DFT results

We ran optB88-vdW on rev-vdW-DF2 geometries on an ordered monolayer of the phosphonic acid C18H39O3P (R-PO(OH)2 → RPO3H* + ½ H2, R = octadecyl) on clean Ru(0001) (4.54 molecules per nm², 2 per cell) (remark: not checked against measurements) and found that its ΔE_rxn per molecule (vs uncoated surface + gas, negative if favourable) is -4.26 eV.
When an ordered monolayer of the phosphonic acid C18H39O3P (R-PO(OH)2 → RPO3H* + H*, R = octadecyl, H* on a surface anion) on bare RuO2(110) surface (3.4 molecules per nm², 2 per cell) is calculated with rev-vdW-DF2 (remark: not checked against measurements; r2SCAN+rVV10's magnetism here may be an artefact; a proton has passed between the heads, so the equation gives their average form; without spin, though the layer may be magnetic), the ΔE_rxn per molecule (vs uncoated surface + gas, negative if favourable) is -4.43 eV and the reaction energy per unit area relative to the uncoated surface and gas-phase molecules (negative = favorable) is -15.1 eV/nm².
When an ordered monolayer of the alcohol C8H18O (R-OH → RO* + ½ H2, R = octyl) on bare NiAl(110) (4.33 molecules per nm², 1 per cell) is calculated with BEEF-vdW on rev-vdW-DF2 geometries (remark: not checked against measurements), the ΔE_rxn per molecule (vs uncoated surface + gas, negative if favourable) is -1.24 eV and the surface work function prior to functionalisation is 4.90 eV.
When an ordered monolayer of the phosphonic acid C4H11O3P (R-PO(OH)2 → RPO3H* + H*, R = butyl, H* on a surface anion) on bare rutile TiO2(110) (5.23 molecules per nm², 2 per cell) is calculated with rev-vdW-DF2 (remark: not checked against measurements; sensitive to the slab's thickness; not every molecule is bonded to the surface; protons moved, so the layer isn't quite the equation's product), the ΔE_rxn per molecule (vs uncoated surface + gas, negative if favourable) is -2.13 eV and the reaction energy per unit area relative to the uncoated surface and gas-phase molecules (negative = favorable) is -11.1 eV/nm².
When an ordered monolayer of the phosphonic acid C12H27O3P (R-PO(OH)2 → RPO3H* + H*, R = dodecyl, H* on a surface anion) on bare rutile SnO2(110) (3.11 molecules per nm², 2 per cell) is calculated with BEEF-vdW on rev-vdW-DF2 geometries (remark: not checked against measurements; sensitive to the slab's thickness; a proton has passed between the heads, so the equation gives their average form), the ΔE_rxn per molecule (vs uncoated surface + gas, negative if favourable) is -3.48 eV.
We ran optB88-vdW on rev-vdW-DF2 geometries on an ordered monolayer of the phosphonic acid C11H25O4P (R-PO(OH)2 → RPO3H* + ½ H2, R = 11-hydroxyundecyl) on clean Au(111) (3.92 molecules per nm², 2 per cell) (remark: not checked against measurements; without the herringbone reconstruction) and found that its ΔE_rxn per molecule (vs uncoated surface + gas, negative if favourable) is -1.79 eV.
We ran BEEF-vdW on rev-vdW-DF2 geometries on an ordered monolayer of the thiol C6HF5S (R-SH → RS* + H*, R = pentafluorophenyl, H* on a surface anion) on pristine m-HfO2(001) (1.9 molecules per nm², 1 per cell) (remark: not checked against measurements; the surface may rebuild to a lower form; the reference surface relaxed to a lower form) and found that its ΔE_rxn per molecule (vs uncoated surface + gas, negative if favourable) is -1.66 eV.
When an ordered monolayer of the silanetriol C6H3F5O3Si (O-H* + R-Si(OH)3 → O-Si(OH)2R* + H2O, R = pentafluorophenyl) on 4H-SiC(0001), with one OH on each top Si atom (4.07 molecules per nm², 2 per cell) is calculated with r2SCAN+rVV10 on rev-vdW-DF2 geometries (remark: not checked against measurements; on the hexagonally stacked one of this polytype's two terraces; the silanes aren't cross-linked), the ΔE_rxn per molecule (vs uncoated surface + gas, negative if favourable) is -0.07 eV.
When an ordered monolayer of the thiol C12H10S (R-SH → RS* + ½ H2, R = biphenyl-4-yl) on clean Ta(110) (3.72 molecules per nm², 2 per cell) is calculated with BEEF-vdW on rev-vdW-DF2 geometries (remark: not checked against measurements; a packing with broken molecules is lower, so the layer may not last), the ΔE_rxn per molecule (vs uncoated surface + gas, negative if favourable) is -3.01 eV.
We ran r2SCAN+rVV10 on rev-vdW-DF2 geometries on an ordered monolayer of the alcohol C8H18O (R-OH → RO* + H*, R = octyl, H* on a surface anion) on pristine m-ZrO2(001) (2.48 molecules per nm², 2 per cell) (remark: not checked against measurements; the surface may rebuild to a lower form) and found that its ΔE_rxn per molecule (vs uncoated surface + gas, negative if favourable) is -2.76 eV.
We ran optB88-vdW on rev-vdW-DF2 geometries on an ordered monolayer of the carboxylic acid C11H5F17O2 (R-COOH → RCOO* + ½ H2, R = 1H,1H,2H,2H-perfluorodecyl) on clean Ni(111) (2.4 molecules per nm², 1 per cell) (remark: not checked against measurements) and found that its ΔE_rxn per molecule (vs uncoated surface + gas, negative if favourable) is -2.03 eV.
We ran BEEF-vdW on rev-vdW-DF2 geometries on an ordered monolayer of the alkyne C8H6 (R-C≡CH → RCC* + ½ H2, R = phenyl) on bare RuAl(110) surface (3.19 molecules per nm², 2 per cell) (remark: not checked against measurements; r2SCAN+rVV10's magnetism here may be an artefact) and found that its ΔE_rxn per molecule (vs uncoated surface + gas, negative if favourable) is -1.98 eV and its surface work function prior to functionalisation is 4.91 eV.
We ran rev-vdW-DF2 on an ordered monolayer of the alkene C6H12 (Ge-H* + R-CH=CH2 → Ge-CH2CH2R*, R = butyl) on Ge(111):H (1 H per topmost Ge) (4.81 molecules per nm², 2 per cell) (remark: not checked against measurements) and found that its ΔE_rxn per molecule (vs uncoated surface + gas, negative if favourable) is -1.59 eV and its reaction energy per unit area relative to the uncoated surface and gas-phase molecules (negative = favorable) is -7.7 eV/nm².
We ran rev-vdW-DF2 on an ordered monolayer of the carboxylic acid C3H6O2 (R-COOH → RCOO* + ½ H2, R = ethyl) on clean Ag(111) (5.56 molecules per nm², 2 per cell) (remark: not checked against measurements) and found that its ΔE_rxn per molecule (vs uncoated surface + gas, negative if favourable) is -0.40 eV, its reaction energy per unit area relative to the uncoated surface and gas-phase molecules (negative = favorable) is -2.2 eV/nm² and its surface work function prior to functionalisation is 4.77 eV.
When an ordered monolayer of the carboxylic acid C13H26O2 (R-COOH → RCOO* + H*, R = dodecyl, H* on a surface anion) on bare wurtzite ZnO(10-10) (3.98 molecules per nm², 2 per cell) is calculated with r2SCAN+rVV10 on rev-vdW-DF2 geometries (remark: not checked against measurements), the ΔE_rxn per molecule (vs uncoated surface + gas, negative if favourable) is -3.15 eV.
We ran rev-vdW-DF2 on an ordered monolayer of the carboxylic acid C13H26O2 (R-COOH → RCOO* + ½ H2, R = dodecyl) on bare TiC(100) surface (3.57 molecules per nm², 1 per cell) (remark: not checked against measurements) and found that its ΔE_rxn per molecule (vs uncoated surface + gas, negative if favourable) is -1.97 eV, its reaction energy per unit area relative to the uncoated surface and gas-phase molecules (negative = favorable) is -7.0 eV/nm² and its surface work function prior to functionalisation is 4.72 eV.
When an ordered monolayer of the phosphonic acid C12H27O3P (R-PO(OH)2 → RPO3H* + ½ H2, R = dodecyl) on clean Pt(111) (3.75 molecules per nm², 1 per cell) is calculated with rev-vdW-DF2 (remark: not checked against measurements), the ΔE_rxn per molecule (vs uncoated surface + gas, negative if favourable) is -1.78 eV, the reaction energy per unit area relative to the uncoated surface and gas-phase molecules (negative = favorable) is -6.7 eV/nm² and the surface work function prior to functionalisation is 5.99 eV.
We ran BEEF-vdW on rev-vdW-DF2 geometries on an ordered monolayer of the thiol C10H5F17S (R-SH → RS* + H*, R = 1H,1H,2H,2H-perfluorodecyl, H* on a surface anion) on bare MgO(100) surface (2.84 molecules per nm², 1 per cell) (remark: not checked against measurements; protons moved, so the layer isn't quite the equation's product) and found that its ΔE_rxn per molecule (vs uncoated surface + gas, negative if favourable) is -1.16 eV.
When an ordered monolayer of the carboxylic acid C13H26O2 (R-COOH → RCOO* + ½ H2, R = dodecyl) on bare (0001) surface of θ-TaN ending in an Ta layer (5.38 molecules per nm², 2 per cell) is calculated with r2SCAN+rVV10 on rev-vdW-DF2 geometries (remark: not checked against measurements; the uncoated surface has a lower, rebuilt form; a carboxylate has bent over, and binds through its carbon too), the ΔE_rxn per molecule (vs uncoated surface + gas, negative if favourable) is -3.87 eV.
We ran optB88-vdW on rev-vdW-DF2 geometries on an ordered monolayer of the amine C12H27N (R-NH2 → RNH2*, R = dodecyl) on clean Pd(111) (3.81 molecules per nm², 1 per cell) (remark: not checked against measurements; r2SCAN+rVV10's magnetism here may be an artefact) and found that its ΔE_rxn per molecule (vs uncoated surface + gas, negative if favourable) is -2.34 eV.
We ran r2SCAN+rVV10 on rev-vdW-DF2 geometries on an ordered monolayer of the phosphonic acid C11H25O4P (R-PO(OH)2 → RPO3H* + ½ H2, R = 11-hydroxyundecyl) on clean Ir(111) (4.49 molecules per nm², 2 per cell) (remark: not checked against measurements; a thicker slab probably binds a little more strongly) and found that its ΔE_rxn per molecule (vs uncoated surface + gas, negative if favourable) is -2.42 eV.
We ran rev-vdW-DF2 on an ordered monolayer of the amine C12H27N (R-NH2 → RNH2*, R = dodecyl) on α-Al2O3 (surface orientation (1-102), no adsorbates) (4.11 molecules per nm², 1 per cell) (remark: not checked against measurements) and found that its ΔE_rxn per molecule (vs uncoated surface + gas, negative if favourable) is -2.69 eV and its reaction energy per unit area relative to the uncoated surface and gas-phase molecules (negative = favorable) is -11.1 eV/nm².
We ran optB88-vdW on rev-vdW-DF2 geometries on an ordered monolayer of the phosphonic acid C18H39O3P (R-PO(OH)2 → RPO3H* + ½ H2, R = octadecyl) on bare Al(111) (4.15 molecules per nm², 2 per cell) (remark: not checked against measurements; a thicker slab binds a little more weakly) and found that its ΔE_rxn per molecule (vs uncoated surface + gas, negative if favourable) is -4.68 eV.
We ran BEEF-vdW on rev-vdW-DF2 geometries on an ordered monolayer of the alkene C10H20 (C-H* + R-CH=CH2 → C-CH2CH2R*, R = octyl) on fully H-terminated diamond (111), i.e. one H atop each top-layer C (5.21 molecules per nm², 2 per cell) (remark: not checked against measurements) and found that its ΔE_rxn per molecule (vs uncoated surface + gas, negative if favourable) is -0.43 eV.
We ran rev-vdW-DF2 on an ordered monolayer of the thiol C6HF5S (R-SH → RS* + ½ H2, R = pentafluorophenyl) on bare TiN(100) surface (2.8 molecules per nm², 1 per cell) (remark: not checked against measurements) and found that its ΔE_rxn per molecule (vs uncoated surface + gas, negative if favourable) is -1.72 eV, its reaction energy per unit area relative to the uncoated surface and gas-phase molecules (negative = favorable) is -4.8 eV/nm² and its surface work function prior to functionalisation is 3.19 eV.
We ran optB88-vdW on rev-vdW-DF2 geometries on an ordered monolayer of the alcohol C12H26O (R-OH → RO* + H*, R = dodecyl, H* on a surface anion) on bare rutile GeO2(110) (2.8 molecules per nm², 1 per cell) (remark: not checked against measurements; sensitive to the slab's thickness) and found that its ΔE_rxn per molecule (vs uncoated surface + gas, negative if favourable) is -2.87 eV.
When an ordered monolayer of the phosphonic acid C11H23O3P (R-PO(OH)2 → RPO3H* + H*, R = undec-10-enyl, H* on a surface anion) on pristine m-WO3(001) (3.69 molecules per nm², 2 per cell) is calculated with optB88-vdW on rev-vdW-DF2 geometries (remark: not checked against measurements; protons moved, so the layer isn't quite the equation's product), the ΔE_rxn per molecule (vs uncoated surface + gas, negative if favourable) is -3.18 eV.
When an ordered monolayer of the phosphonic acid C6H7O3P (R-PO(OH)2 → RPO3H* + ½ H2, R = phenyl) on bare CoSi2(111), ending in a Si-Co-Si trilayer (3.28 molecules per nm², 2 per cell) is calculated with r2SCAN+rVV10 on rev-vdW-DF2 geometries (remark: not checked against measurements; a proton has passed between the heads, so the equation gives their average form), the ΔE_rxn per molecule (vs uncoated surface + gas, negative if favourable) is -2.44 eV.
We ran optB88-vdW on rev-vdW-DF2 geometries on an ordered monolayer of the thiol C6H6S (R-SH → RS* + H*, R = phenyl, H* on a surface anion) on bare tetragonal SrTiO3(001), SrO-ended (2.2 molecules per nm², 2 per cell) (remark: not checked against measurements) and found that its ΔE_rxn per molecule (vs uncoated surface + gas, negative if favourable) is -2.32 eV.
When an ordered monolayer of the amine C6H7N (R-NH2 → RNH2*, R = phenyl) on clean Re(0001) (4.36 molecules per nm², 2 per cell) is calculated with BEEF-vdW on rev-vdW-DF2 geometries (remark: not checked against measurements; not every molecule is bonded to the surface), the ΔE_rxn per molecule (vs uncoated surface + gas, negative if favourable) is -0.72 eV.
When an ordered monolayer of the amine C4H11N (R-NH2 → RNH2*, R = butyl) on bare Cu(110) (5.58 molecules per nm², 1 per cell) is calculated with r2SCAN+rVV10 on rev-vdW-DF2 geometries (remark: not checked against measurements; a thicker slab binds a little more weakly), the ΔE_rxn per molecule (vs uncoated surface + gas, negative if favourable) is -1.12 eV.
We ran rev-vdW-DF2 on an ordered monolayer of the alkyne C20H38 (R-C≡CH → RCC* + ½ H2, R = octadecyl) on clean Co(0001) (4.76 molecules per nm², 1 per cell) (remark: not checked against measurements) and found that its ΔE_rxn per molecule (vs uncoated surface + gas, negative if favourable) is -3.50 eV, its reaction energy per unit area relative to the uncoated surface and gas-phase molecules (negative = favorable) is -16.6 eV/nm² and its surface work function prior to functionalisation is 5.23 eV.